Formula & Symmetry & System & Functional & Remark & Result \\
\hline
amorphous In-Ga oxide (In:Ga = 3:1) & - & O atom (bonded to 4 In; 2.70 Å from the defect) at interstitial H (charge -1; as a hydroxyl; nearest metals In at 2.6 Å, In at 2.6 Å, In at 2.9 Å, In at 3.2 Å and In at 3.5 Å) & r²SCAN & not checked against measurements; a learned potential made the glass; metals trap two of the electrons, and in HSE06 such forms are almost never as stable as charge +1; without the cell's charged background, about 0.2 eV higher per unit of positive charge; with the core hole its sign may differ & initial-state O 1s binding-energy shift (relative to its element's mean in the defect-free film) 0.13 eV; initial-state O 1s binding-energy shift (relative to the same atom without the defect) 0.07 eV \\
ferroelectric orthorhombic HfO$_{2}$ & - & Si incorporated on the Hf sublattice next to Mg incorporated on the Hf sublattice, charge -1, spin 1/2, about C1 symmetry, nucleus: O with 1 Si at 1.89 Å and 2 Hf at 2.09 to 2.21 Å, 2.19 Å from the atom with the most spin & HSE06 & this charge is never the stable one; the electron may be partly the host's own & isotropic ¹⁷O hyperfine coupling a -56.0 MHz; axial ¹⁷O hyperfine coupling b (A∥ = a + 2b) -41.2 MHz; quadrupole coupling eQVzz/h of ¹⁷O -3.13 MHz; field-gradient asymmetry η 0.51; net spin on the atom (in its Voronoi cell) 0.241 electrons; net s spin on the atom (in its PAW sphere) 0.008 electrons \\
trimethylsilylated α-cristobalite SiO$_{2}$(101) (2.4 OSiMe3/nm², 2.4 OH/nm²) & - & band of the O-H stretch of OH bonded to Si (2 modes per cell) at the reacting site before the step O-H* + HfCl4 → O-HfCl3* + HCl, supercell cross-section 1.6 nm² & rev-vdW-DF2 & not checked against measurements; one of several forms of this termination & infrared intensity (per cell, field normal to the surface) 11 km/mol \\
InGaZnO$_{4}$ glass & - & reaction In-O + HBr → In-Br + H-O of one molecule with one In-O bond, for one 2.09 Å bond chosen for a low-energy transition state, attacked In bonded to 5 O, leaving O bonded to 1 Zn and 2 In at 93° and 132° to that bond & r2SCAN on r2SCAN+rVV10 geometries & the same calculation in r2SCAN+rVV10 missed its lab check on reaction energies; a learned potential made the glass; other bonds change too; the search is unsure in glasses with a metal; the molecule falls apart with no barrier; includes a lasting rearrangement of the glass & reaction energy (from the free gas and the empty glass, negative if favourable) 0.07 eV \\
polar-face SiO$_{2}$/4H-SiC structure with one Si atom near the interface replaced by Al & - & 1.3 Å into the amorphous SiO2 from interface 2, the C face, (000-1), of 4H-SiC against SiO2, at a site bonded to 1 C + 3 O & TASK & one site in one model; shallow levels aren't counted & stable charge with the Fermi level at the VBM of 4H-SiC 0.00 e; stable charge with the Fermi level at the CBM of 4H-SiC -1 e \\
monoclinic ZrO$_{2}$ & P2$_{1}$/c, No. 14 & H in an interstitial position next to Al incorporated on the Zr sublattice, charge +1, spin 1/2, about C1 symmetry, nucleus: O with 1 Al at 1.98 Å and 3 Zr at 2.22 to 2.70 Å, 2.47 Å from the atom with the most spin & HSE06 & a lower, rearranged state exists & isotropic ¹⁷O hyperfine coupling a -21.6 MHz; axial ¹⁷O hyperfine coupling b (A∥ = a + 2b) -20.0 MHz; net spin on the atom (in its Voronoi cell) 0.120 electrons; net s spin on the atom (in its PAW sphere) 0.004 electrons; net p spin on the atom (in its PAW sphere) 0.105 electrons \\
Ga DB backed by three As atoms near the In$_{0.5}$Ga$_{0.5}$As(110)/Al$_{2}$O$_{3}$ interface & - & 0.8 Å into the In0.5Ga0.5As from interface 2, the lower (110) face of In0.5Ga0.5As against Al2O3, total charge 0, reaction: Ga-H → H in one of that atom's back bonds & r2SCAN + harmonic transition-state theory & one path at one site in one model; the bonds that change differ from those named; only H's modes are counted; no tunnelling; not checked against measurements & kinetic isotope effect on the forward rate, hydrogen over deuterium (at 125 °C) 1.8; kinetic isotope effect on the forward rate, hydrogen over deuterium (at 400 °C) 1.6; kinetic isotope effect on the reverse rate, hydrogen over deuterium (at 125 °C) 2.0; kinetic isotope effect on the reverse rate, hydrogen over deuterium (at 400 °C) 1.7 \\
reaction Ir(EtCp)(cod)* → Ir(cyclo[CCH2CH2CHCHCH2CH2CH])(EtCp)* + H* on Ir(211) precovered with 7.7 CO per nm² & - & 1.82 nm² cell, cod: 1,5-cyclooctadiene & RPBE//rev-vdW-DF2 & the barrier may be too high, as the path starts above the reactants' lowest state; any barrier to entering the layer is left out & energy of the transition state relative to the gas-phase reactant 3.69 eV \\
SiC & F-43m & in shear on (110) along [1-10], other stresses relaxed & r²SCAN & on a k-mesh that may miss the band edges & calculated band gap (at 0% shear strain) 1.72 eV; calculated band gap (at 1.4% shear strain) 1.61 eV; calculated band gap (at 3.5% shear strain) 1.43 eV; calculated band gap (at 7% shear strain) 1.14 eV; calculated band gap (at 10.5% shear strain) 0.85 eV; calculated band gap (at 14% shear strain) 0.57 eV \\
a-GaZnO (Ga:Zn = 1:2) & - & O atom (neighbours Ga at 1.80 Å (which has 4 O), Zn at 1.91 Å (4 O), Zn at 1.92 Å (4 O)), pristine, quenched model 5, 1 eV broadening, energies calibrated against the measured ZnO peak & LAK with a full core hole on r2SCAN geometries & such values missed their lab check; a learned potential made the glass & onset of the O K-edge absorption (where the cross-section reaches 0.25 Mb) 532.13 eV; centroid of the O K-edge absorption (over 528 to 548 eV) 539.05 eV; peak energy of the O K-edge absorption (1st of 2 peaks) 533.7 eV; peak energy of the O K-edge absorption (2nd of 2 peaks) 537.9 eV \\
initially bare amorphous Al2O3, after replacing 9.9 O per nm² by S & - & reaction O(surface) + 1/2 S2(g) → S(surface) + 1/2 O2(g), 1.11 nm² cell & RPBE//r2SCAN+rVV10 & not checked against measurements; a rebuilt layer, which a real surface needn't reach; one patch of a glass that a learned potential made; the slab may be too thin & mean reaction energy (from zero up to this coverage) 2.17 eV \\
bare (010)-oriented β-Ga$_{2}$O$_{3}$ surface & - & surface O atom (bonded to 2 Ga, and to Al of the adsorbate; 0.4 Å above the adsorbate-free surface's top heavy atom) beside reacted AlEt3 (split into C4H10Al (on Ga and O) and C2H5 (on Ga)), θ = 0.73 nm⁻² & HSE06 ΔSCF on r2SCAN+rVV10 geometries & its lab check passed, but had no case like this; the surface is metastable, as it has a lower form; other products may be lower & core-level O 1s binding energy (from the vacuum level of the adsorbate-free surface, calibrated to one measured line) 537.73 eV; core-level O 1s binding-energy shift (relative to the substrate's own line) 1.44 eV \\
the aqueous cleavage of the Al-O bond of Al(OH)2(H2O)-OSi(OH)3 (a cluster model of a silicate of Al) by HF with H3O⁺ & - & 3 further explicit waters, etchant at 1 mol/L, its parts already together, a path on which the metal first binds the new group & ωB97M-V/SMD//B3LYP-D4 & this method missed its lab check; the metal has fewer neighbors than in many solids, so may react far more easily than its film; the metal may hold too few waters; ωB97M-V's barriers on metals are below measured ones; forms with a further bridge, which can be much lower, were left out & Gibbs energy barrier at 25 °C (largest rise from the reactants or any minimum reached first) 66.2 kJ/mol; log10 of the Eyring rate per bond in s⁻¹ (25 °C, 1 mol/L of preassociated etchant) 1.2 \\
bare Ru(0001) & - & O atom (bonded to C and Si) of intact adsorbed (3-aminopropyl)triethoxysilane, coverage 0.63 per nm² & r2SCAN on r2SCAN+rVV10 geometries & the hole is probably overscreened in this small cell; a charge-transfer final state, so the main line may lie higher & Bader charge of O (with the core hole, counting its charge) -0.80 e; adsorbate's gain of Bader electrons with the core hole (which overstates the charge transfer) 0.48 \\
Ga-doped Σ5 (210)[001] symmetric tilt grain boundary of bcc Mo & - & area per solute atom of 0.89 nm² & RPBE & only its sign in r2SCAN was checked against measurements & Rice-Wang change in the work of separation per solute atom (negative if embrittling) (solute at its most stable site on either fracture surface) -1.17 eV \\
bixbyite In$_{2}$O$_{3}$ & Ia$\bar{3}$, No. 206 & In vacancy next to N incorporated on the O sublattice, 6-coordinate In site, mean In–O bond length 2.19 Å, spin-only moments 0 μB (charge +2) and 1 μB (charge +1) & HSE06 & it has rearranged away from the named sites; one charge is never the lowest (negative U); such values missed their lab check & relaxation energy (charge +2, from the geometry of charge +1) 1.52 eV; Huang Rhys factor (charge +2, from the geometry of charge +1) 41; effective phonon energy (charge +2, along the +2/+1 configuration coordinate) 34 meV; effective phonon energy (charge +1, along the +2/+1 configuration coordinate) 37 meV \\
GaN & - & N self-interstitial next to P incorporated on the N sublattice, charge 0, Cs symmetry, local vibrational mode: the highest of 4, shared by the defect's N and P & r²SCAN & - & harmonic wavenumber 1021 cm-1; harmonic wavenumber (¹⁵N in place of ¹⁴N at the defect's N) 998 cm-1 \\
zinc-blende InP & F-43m & Mg on In's site next to P on In's site, charge 0, C1 symmetry, local vibrational mode: the 7th highest of 12 found about its light atoms, mostly of atoms other than the defect's P and Mg, in a phonon gap & r²SCAN & its lab check passed, but had no case like this; further local modes may be missing & harmonic wavenumber 264 cm-1 \\
(0001) face of β-Si$_{3}$N$_{4}$ bearing 6.0 NH$_{2}$ and 6.0 NH per 100 Å² & - & reaction Ta-N-H* + AlCl3 → Ta-N-AlCl2* + HCl (next cycle's ligand exchange; following N-H* + TaCl5 → N-TaCl4* + HCl and then N-TaCl4* + NH3 → N-TaCl3(NH2)* + HCl and then N-TaCl3(NH2)* + NH3 → N-TaCl2(NH2)2* + HCl and then N-TaCl2(NH2)2* + NH3 → N-TaCl(NH2)3* + HCl and then N-TaCl(NH2)3* + NH3 → N-Ta(NH2)4* + HCl; the grafted Ta is bonded to one NH of the surface), slab area 1.50 nm² per cell & HSE06-D3(BJ)//r2SCAN+rVV10 & r2SCAN+rVV10 missed its lab check on barriers; a higher saddle may lie on the way; a lower path may exist & activation barrier (from an intermediate) 1.37 eV; transition-state energy (relative to the separated reactants) -1.60 eV; reverse barrier (from the adsorbed products) 1.05 eV \\
a-In–Ga–Zn–O with cation ratio In:Ga:Zn = 3:1:1 & - & In atom (bonded to 6 O; to 5 O without the defect; 2.85 Å from the defect) at interstitial H (charge +1; as a hydroxyl; nearest metals Zn at 2.3 Å, Zn at 2.5 Å, In at 2.6 Å, In at 2.8 Å and In at 2.8 Å) & LAK on r2SCAN geometries & such values missed their lab check, which had only other elements; a learned potential made the glass; includes a lasting rearrangement of the glass & quadrupole coupling C_Q of ¹¹⁵In 233 MHz \\
a-In–Ga–Zn–O with cation ratio In:Ga:Zn = 5:1:3 & - & Zn atom (bonded to 5 O; to 4 O without the defect; 1.55 Å from the defect) at an O vacancy with one H 3.7 Å away (charge +1; as H on metal; the missing O was bonded to 3 In and 1 Zn; the metals nearest to the vacant site are Zn at 1.6 Å, In at 2.1 Å, In at 2.6 Å, Zn at 3.0 Å and In at 3.0 Å) & HSE06 on r2SCAN geometries & such values missed their lab check; a learned potential made the glass; the sign means little, as η is near 1 & quadrupole coupling C_Q of ⁶⁷Zn -6.9 MHz \\
wurtzite InN & P63mc & Se on N's site, with chemical potentials relative to the elements of -1.36 eV for Se and -0.2 eV for N & r2SCAN with HSE06 band edges & an unsure finite-size correction; not converged with the cell's size; not checked against measurements & formation energy with Fermi level at valence band top (charge +1) -0.38 eV; formation energy with Fermi level in mid gap -0.04 eV \\
SiF$_{3}$CH$_{3}$* → SiF$_{2}$CH$_{3}$* + F* on Si/Ti-terminated Ti$_{5}$Si$_{3}$(0001) & - & - & harmonic transition-state theory on optB88-vdW//rev-vdW-DF2 & the same calculation in rev-vdW-DF2 missed its lab check on barriers; the program warned about an electronic state & log10 of the forward rate constant in s⁻¹ (200 °C) 12.4; log10 of the forward rate constant in s⁻¹ (300 °C) 12.4; log10 of the forward rate constant in s⁻¹ (400 °C) 12.4; log10 of the backward rate constant in s⁻¹ (300 °C, per site at unit coverages) -0.9; log10 of the reaction probability per collision from the gas (300 °C) 0.0 \\
ZnO(0001) (wurtzite, hydroxylated, 5.6 bridging OH/nm²) & - & surface O atom (bonded to Zn, and to Sn of the adsorbate; 0.5 Å above the adsorbate-free surface's top heavy atom) beside the adsorbed product of the step O-H* + SnBr4 → O-SnBr3* + HBr, θ = 0.92 nm⁻² & r2SCAN ΔSCF on r2SCAN+rVV10 geometries & its lab check passed, but had no case like this; the slab has an unscreened polarization field; the product may have lower forms & final-state (screening) part of the O 1s shift (relative to the substrate's own line) -0.09 eV \\